Computed values

amorphous In-Zn oxide (In:Zn = 1:3), O atom (neighbours Zn at 1.99 Å (which has 3 O), Zn at 2.06 Å (4 O), In at 2.12 Å (5 O), In at 2.19 Å (6 O); 2.0 Å from the defect) at an O vacancy (charge 0; the missing O was bonded to 3 In and 1 Zn; nearest metals In at 1.8 Å, In at 2.0 Å, Zn at 2.5 Å, In at 2.7 Å and In at 3.5 Å), 1 eV broadening, energy scale calibrated to ZnO's measured peak; LAK with a full core hole on r²SCAN geometries (remark: such values missed their lab check; a learned potential made the glass; it may ionize in a larger cell); O K-edge absorption onset at a cross section of 0.25 Mb 531.59 eV; spectral centroid Ec of the oxygen K-edge absorption in the range 528 to 548 eV 538.44 eV; oxygen K-edge absorption peak energy (1st of 3 peaks) 533.9 eV; O K-edge XAS peak position (peak 2 of 3) 539.2 eV; O K-edge absorption peak energy (3rd of 3 peaks) 543.5 eV
gas-phase oxidative addition Ru(chd)(CO)2 + H2S → RuH(chd)(SH)(CO)2, chd: 1,3-cyclohexadiene; PBE0-D3(BJ)//ωB97X-D3(BJ) (remark: the same calculation in ωB97M-V missed its lab check on transition metals' reaction enthalpies; a species has a lower, rearranged form; the path may end in a higher isomer of the product); ΔH_rxn at 298 K -73.0 kJ/mol
amorphous In2O3, O atom (bonded to 4 In; 3.45 Å from the defect) at an O vacancy (charge 0; the missing O was bonded to 4 In; nearest metals In at 1.7 Å, In at 2.0 Å, In at 2.3 Å, In at 2.7 Å and In at 3.4 Å); HSE06 on r²SCAN geometries (remark: such values missed their lab check; a learned potential made the glass; the sign means little, as η is near 1); oxygen-17 quadrupolar coupling C_Q 1.42 MHz
pristine (001) facet of m-HfO2, surface O atom (bonded to 2 Hf; level with the adsorbate-free surface's top heavy atom) beside intact adsorbed SiMe3Cl, at a coverage of 0.95/nm²; PBEsol ΔSCF on r²SCAN+rVV10 geometries (remark: its lab check passed, but had no case like this; the surface is metastable, as it has a lower form; at best metastable, as a reacted form is lower; a bond of the surface opens); O 1s binding energy (referenced to the vacuum level of the adsorbate-free surface, calibrated to one measured line) 535.11 eV; ΔBE(O 1s) vs. the substrate peak -1.08 eV